Calculated properties

Within r²SCAN, RhSi in P213 (B20 structure, in shear on (001) along [110], other stresses relaxed) is found to have a true shear stress (at 20.1% shear strain) of 15.7 GPa, a true shear stress (at 21% shear strain) of 15.7 GPa, a true shear stress (at 21.9% shear strain) of 15.4 GPa, a true shear stress (at 22.8% shear strain) of 14.8 GPa and a true shear stress (at 24.5% shear strain) of 13.5 GPa. Within r²SCAN-D4/SMD//B3LYP-D4 with no outer waters, the conversion of [Zr(OH)4(H2O)2] to [Zr(C6H5O)(OH)3(H2O)2] in water with uptake of C6H6O and release of H2O (ligand, in any protonation state: phenolate) (remark: not checked against measurements, and ωB97M-V/SMD's mean absolute error on binding constants is 9.3 log units) is found to have a log10 of the equilibrium constant at 25 °C of 2.4. Within r²SCAN, interstitial Ru in Ta4N3 in I4/mmm (vacancy-ordered rock-salt structure) (remark: not checked against measurements; the ideal crystal is unstable in this method) is found to have a solution energy (against bulk Ru) of 6.05 eV. Ni_{B} in BN in F-43m, cubic (charge 0, spin 3/2, about Td symmetry, nucleus: N with 3 B at 1.53 Å and 1 Ni at 1.79 Å, 1.79 Å from the atom with the most spin, mean of 4 alike) was studied in r²SCAN on HSE06 geometries, where its quadrupole coupling eQVzz/h of ¹⁴N equals -0.55 MHz and its net spin on the atom (in its Voronoi cell) equals 0.231 electrons. Within HSE06 on r²SCAN geometries, an O atom (bonded to 2 In and 2 Zn; 2.87 Å from the defect) at an O vacancy with one H 2.7 Å away (charge -1; as H on metal; the missing O was bonded to 3 In and 1 Zn; the metals nearest to the vacant site are In at 1.5 Å, In at 2.1 Å, Zn at 2.2 Å, In at 2.4 Å and In at 3.7 Å) in non-crystalline In-Zn oxide of metal composition In:Zn = 2:1 (remark: such values missed their lab check; a learned potential made the glass; it may ionize in a larger cell; metals trap two of the electrons, and in HSE06 such forms are almost never as stable as charge +1; the sign means little, as η is near 1) is found to have a quadrupole coupling C_Q of ¹⁷O of 2.52 MHz. Within binary-encounter-Bethe (BEB) theory on G0W0 levels//ωB97X-D3(BJ), gaseous VOCl (name: chlorooxovanadium) (remark: not checked against measurements) is found to have a total electron-impact ionization cross section at 10 eV of 0.0346 Å², a total electron-impact ionization cross section at 12 eV of 0.269 Å², a total electron-impact ionization cross section at 15 eV of 1.54 Å², a total electron-impact ionization cross section at 20 eV of 3.59 Å², a total electron-impact ionization cross section at 30 eV of 6.18 Å² and a total electron-impact ionization cross section at 50 eV of 8.33 Å². Within PBE0-D3(BJ)/SMD//B3LYP-D4 with no outer waters, the aqueous conversion of [Sb(H3SiO4)2(OH)(H2O)] (seesaw, singlet, ligand bound by 2 O, protonated at O ×6) to [Sb(H3SiO4)2(OH)] (trigonal pyramidal, singlet, ligand bound by 2 O, protonated at O ×6) (balanced by liquid water; ligand, in any protonation state: silicate) (remark: not checked against measurements) is found to have a standard Gibbs energy change at 25 °C of -4.1 kJ/mol. Within HSE06-D3(BJ)//r²SCAN+rVV10, the reaction Sr(HCOO)* + F* → Sr vacancy + SrF(HCOO)(g) at a top Sr atom (originally bonded to 7 F) on SrF2(111) surface (surface area of 1.29 nm² per cell) (remark: not checked against measurements) is found to have a desorption energy of the etch product of 6.12 eV. Within LAK ΔSCF on r²SCAN geometries, a Ta atom (bonded to 1 O at 2.07 Å, 5 N at 2.16 to 2.33 Å and 1 Ta at 2.84 Å; bonded to the added O; 1.7 Å into the electrode from the electrode's outer plane) at interstitial O (3.2 Å into the electrode from the electrode's outer plane) in a stack of amorphous HfO2 between TaN(001) electrodes with 4.8 more O per nm² (remark: atoms' shifts narrowly missed their lab check; one small model of the interface; the stack has a lower, rebuilt form; includes a wider rearrangement of the stack) is found to have a difference of the Ta 4f binding energy from that of gaseous TaF5 (the solid's counted from the Fermi level, and the gas's from the vacuum level) of -12.05 eV and a core-level Ta 4f binding-energy shift (relative to the mean line inside the electrode without the defect) of -0.27 eV. Within r²SCAN+rVV10, one H atom on free-standing graphene with a divacancy whose 4 rim atoms are replaced by O (remark: barely checked against measurements) is found to have a binding energy (at its deepest site, against the free atom, positive if bound) of 2.19 eV, an energy relative to ½ H2 (at its deepest site) of 0.14 eV and an energy relative to an adatom on the pristine sheet (at its deepest site) of -1.34 eV. a single nitrogen vacancy near the interface of fully strained Al0.5Ga0.5N on (0001)-oriented GaN (GaN side of interface 1, the Ga-face (0001) of GaN facing Al0.5Ga0.5N, 1.6 Å in, 4 Ga neighbours) was studied in HSE (remark: one site in one model), where its net spin moment (charge state +2) equals 1 μB, its shortest distance across the vacancy, Ga-Ga (charge state +2) equals 3.51 Å and its largest Hirshfeld spin of one atom, on Ga (charge state +2) equals 0.15 μB. Within HSE, the H_{i}-H_{i} associate in theta-Al2O3 (charge +1, spin 1/2, about C1 symmetry, nucleus: H with 1 O at 1.55 Å, part of the defect and with the most spin) (remark: this charge is never the stable one) is found to have a principal ¹H hyperfine value (smallest in size) of 973 MHz, a principal ¹H hyperfine value (middle in size) of 987 MHz and a principal ¹H hyperfine value (largest in size) of 1003 MHz. The band of the Si-N stretch of NH2 bonded to Si (mixed with the bend of NH bonded to two Si; motion of the slab's own bonds; 2 modes per cell) at the reacting site after the step N-HfCl3* + NH3 → N-HfCl2(NH2)* + HCl (earlier: HfCl4 binds at N-H and loses Cl as HCl) on β-Si3N4(0001) with 6.0 NH2 and 6.0 NH per nm² (1.5 nm² cell) was studied in GGA-PBEsol (remark: the product may have lower forms), where its mean length of the stretching bonds equals 1.745 Å. Within r²SCAN ΔSCF on r²SCAN+rVV10 geometries, a surface Zr atom (bonded to 6 O, and to O of the adsorbate; 1.3 Å below the adsorbate-free surface's top heavy atom) beside reacted dicobalt hexacarbonyl tert-butylacetylene (rearranged) on hydroxylated m-ZrO2(-111) slab with 4.5 bridge-bonded OH per nm² of surface (adsorbed at an areal density of 0.75/nm²) (remark: its lab check passed, but had no case like this; other products may be lower; less sure for a transition metal in a compound) is found to have a core-level Zr 3d5/2 binding-energy shift (relative to the substrate's own line) of 0.10 eV, an initial-state part of the Zr 3d5/2 shift (relative to the substrate's own line) of 0.14 eV and a final-state (screening) part of the Zr 3d5/2 shift (relative to the substrate's own line) of -0.04 eV. Within DD-r²SCAN, N_{O} in α-quartz GeO2 (total spin moment of 1 μB in the 0 charge state and 0 μB in the -1 charge state) (remark: such values missed their lab check) is found to have a relaxation energy (charge 0, from the geometry of charge -1) of 1.19 eV, a Huang Rhys factor (charge 0, from the geometry of charge -1) of 31, an effective phonon energy (charge 0, along the 0/-1 configuration coordinate) of 32 meV, a relaxation energy (charge -1, from the geometry of charge 0) of 1.22 eV, a Huang Rhys factor (charge -1, from the geometry of charge 0) of 30 and an effective phonon energy (charge -1, along the 0/-1 configuration coordinate) of 35 meV. SiMe4 adsorbed on amorphous HfO2 with 6.7 F per nm² (non-dissociative adsorption, θ = 0.84 nm⁻²) was studied in r²SCAN+rVV10 (remark: not checked against measurements; one small patch, and a learned potential made the glass; the surface is metastable, as it has a lower form), where its adsorption energy (negative if bound) equals -0.67 eV. Within HSE06 + one-dimensional multiphonon theory, the H_{i}-In_{Ga} associate in GaN (overall spin moment 1 μB when the defect charge is 0, 0 μB when it is -1, metastable arrangement when it is 0) (remark: one charge is never the lowest (negative U); the pair isn't bound at some charges; such values missed their lab check badly, and real capture can be far faster) is found to have a direct multiphonon capture cross-section at 300 K (electron capture at charge 0) of 2.9e-14 cm², a direct multiphonon capture cross-section at 150 K (electron capture at charge 0) of 3.5e-14 cm², a direct multiphonon capture cross-section at 450 K (electron capture at charge 0) of 2.6e-14 cm², a direct multiphonon capture coefficient at 300 K (electron capture at charge 0) of 7.6e-07 cm³/s and an activation energy of the capture cross-section near 300 K (electron capture at charge 0) of -0.01 eV. the Ir(CHD)* + O* → Ir(cyclo-CH2CHCHCHCHCH)* + OH* step on Ir(100) (chd: 1,3-cyclohexadiene) was studied in rev-vdW-DF2, where its C-H distance in the transition state (breaking bond) equals 1.36 Å, its H-O distance in the transition state (forming bond) equals 1.25 Å, its magnitude of the transition state's imaginary frequency (rigid slab) equals 1453 cm-1, its net Bader charge on the adsorbate in the transition state equals -0.34 e and its zero-point correction to the forward barrier equals -0.17 eV. Within r²SCAN, a Ga vacancy with added H near the interface of Al2O3 on GaN(0001) (Ga-face GaN(0001)/Al2O3, interface no. 1, 3.4 Å on the GaN side) (remark: one site in one model; not checked against measurements) is found to have a binding energy (positive if bound) relative to a free H atom (charge 0 before and after) of 4.77 eV, a binding energy (positive if bound) relative to a free H atom (charge -1 before and after) of 4.96 eV, a binding energy (positive if bound) relative to a free H atom (charge -2 before and after) of 4.96 eV and a binding energy (positive if bound) relative to a free H atom (Fermi level at the CBM of GaN) of 3.77 eV. Within r²SCAN, HfN in Fm-3m, cubic (fully relaxed (111)[11-2] shear deformation) is found to have a strain normal to the plane (at 1.4% shear strain) of 0.0 %, a strain normal to the plane (at 3.5% shear strain) of 0.1 %, a strain normal to the plane (at 7% shear strain) of 0.5 %, a strain normal to the plane (at 10.5% shear strain) of 1.1 %, a strain normal to the plane (at 14% shear strain) of 1.9 % and a strain normal to the plane (at 17.5% shear strain) of 2.9 %. Within HSE, the Ga_{Hf}-Ga_{Hf} associate in HfZrO4 in Pc, monoclinic (polar orthorhombic phase, Hf and Zr in alternate (001) planes, charge -1, spin 1/2, about C1 symmetry, nucleus: Zr with 7 O at 2.03 to 2.29 Å, 2.19 Å from the atom with the most spin) (remark: this charge is never the stable one; the isotropic part is numerically unsure by about 3 MHz; the isotropic part lacks core polarization) is found to have a principal ⁹¹Zr hyperfine value (smallest in size) of 6.27 MHz, a principal ⁹¹Zr hyperfine value (middle in size) of 7.36 MHz and a principal ⁹¹Zr hyperfine value (largest in size) of 7.90 MHz. The reaction In(CH3)3(g) + NH2* → NH(In(CH3)2)* + CH4(g) (exchange with a surface group; the two bonds swap partners) at a surface In atom on InN (10-10) surface, otherwise clean (H* on an N next to the site, 1.61 nm² cell) was studied in transition-state theory on HSE06-D3(BJ)//r²SCAN+rVV10 (remark: not checked against measurements; other bonds change too; the surface rearranged as it relaxed), where its log10 of the rate of crossing the barrier in s⁻¹ (from the gas at 1 Torr, per free site, 550 °C) equals 4.1 and its log10 of the rate of crossing the barrier in s⁻¹ (from the gas at 1 Torr, per free site, 700 °C) equals 3.5. the aqueous cleavage of the Si-Si bond of SiH(OH)-SiH2 in the ring SiH(OH)(SiH2)5 (a cluster model of amorphous silicon) by HF2⁻ (with 3 extra explicit water molecules and 1 M etchant, via an associative route) was studied in ωB97M-V/SMD//B3LYP-D4 (remark: this method missed its lab check), where its gas-phase electronic part of the Gibbs energy barrier at 25 °C equals -104.3 kJ/mol, its continuum solvation part of the Gibbs energy barrier at 25 °C equals 95.0 kJ/mol, its zero-point part of the Gibbs energy barrier at 25 °C equals 7.3 kJ/mol, its thermal enthalpy part of the Gibbs energy barrier at 25 °C equals 0.3 kJ/mol and its entropic (-TΔS) part of the Gibbs energy barrier at 25 °C equals 53.2 kJ/mol. Within HSE, Ir_{Ga} in GaAs (charge state +1, 1 unpaired electron) (remark: rough, as its electronic state depends on the k-points) is found to have a distance from Ir to As (the 4 nearest As) of 2.39 Å and a stretching force constant between Ir and As (the 4 nearest As) of 9.3 eV/Å². H2 adsorbed on Mo(110) precovered with 2.3 (EtCp) per nm² (1.75 nm² cell) was studied in RPBE//rev-vdW-DF2 (remark: the same calculation in rev-vdW-DF2 missed its lab check on clean surfaces; an adsorbed state may be short-lived; it may split as it lands; the clean surface's cell may differ in width), where its change in adsorption energy from the clean surface (positive if weaker) equals 0.48 eV. a free-standing (110) film of 6 cation layers cut from rutile (P42/mnm) TiO2 (2×1 cell, bare, doped with 1 Al for Ti and 1 F for O per 38 Å² cell, dopants in the outermost cation layer) was studied in LDA on r²SCAN+rVV10 geometries (remark: the same calculation in r2SCAN+rVV10 missed its lab check), where its segregation energy from the film's middle (negative if favorable) equals -0.103 eV per Al. Within r²SCAN, a Zn atom (bonded to 4 O; 3.67 Å from the defect) at interstitial H (charge +1; as a hydroxyl; nearest metals Zn at 2.5 Å, Zn at 2.5 Å, In at 2.6 Å, In at 2.7 Å and In at 2.8 Å) in amorphous InGaZnO_x (In/Ga/Zn molar ratio 1/3/2) (remark: not checked against measurements; a learned potential made the glass; without the cell's charged background, about 0.2 eV higher per unit of positive charge; with the core hole its sign may differ) is found to have an initial-state Zn 1s binding-energy shift (relative to its element's mean in the defect-free film) of -0.01 eV and an initial-state Zn 1s binding-energy shift (relative to the same atom without the defect) of 0.16 eV. Within RPBE//rev-vdW-DF2, the reaction Si2H6* → 2 SiH3* on Rh(111) precovered with 2.5 Me-amd per nm² (1.57 nm² cell, Me-amd: N,N'-dimethylacetamidinate) (remark: not checked against measurements; it may split as it lands; a bond is so stretched that an adsorbate may be little more than its pieces) is found to have a reaction energy (each species adsorbed separately) of -3.02 eV. An In atom (with a share of the trapped electrons; neighbours O at 2.12, 2.19 and 2.23 Å; nearest metal Zn at 2.57 Å; 3.89 Å from the defect) at an O vacancy holding one H (charge -1; as H on metal; the missing O was bonded to 1 In and 3 Zn; nearest metals Zn at 1.7 Å, Zn at 1.9 Å, Zn at 2.0 Å, In at 2.4 Å and Zn at 3.6 Å) in amorphous InGaZnO_x (In/Ga/Zn molar ratio 1/1/4) was studied in r²SCAN (remark: a learned potential made the glass; it may ionize in a larger cell; metals trap two of the electrons, and in HSE06 such forms are almost never as stable as charge +1; includes a lasting rearrangement of the glass), where its gain of s electrons in the atom's sphere (relative to the same atom without the defect) equals 0.17. the polar dissociation of an isolated FeCl2(CO)2 molecule to FeCl(CO)2⁺ and Cl⁻ by electron impact was studied in CCSD(T)//ωB97X-D3(BJ) (remark: not checked against measurements), where its thermochemical threshold energy at 0 K equals 7.67 eV. The Ge_{Si}-Ga_{Si} associate in alpha-quartz SiO2 (charge 0, spin 1/2, about C1 symmetry, nucleus: O with 1 Si at 1.62 Å and 1 Ge at 1.71 Å, 2.8 Å from the atom with the most spin) was studied in HSE (remark: HSE06, which gave the structure, may spread the hole too far), where its principal ¹⁷O hyperfine value (smallest in size) equals 7.19 MHz, its principal ¹⁷O hyperfine value (middle in size) equals 7.41 MHz, its principal ¹⁷O hyperfine value (largest in size) equals -12.3 MHz and its core-polarization part of the isotropic ¹⁷O hyperfine coupling equals 5.19 MHz. Within HSE06//r²SCAN+rVV10, the removal of one surface atom as SiO(g) on initially bare Si0.5Ge0.5(100), with buckled dimers (p(2×2)), after adsorbing 6.5 O per nm² (1.23 nm² cell) (remark: not checked against measurements; a rebuilt layer, which a real surface needn't reach; an upper bound; one random arrangement of the alloy) is found to have a removal energy (at the easiest site found, with any ligands taken from the surface) of 3.20 eV.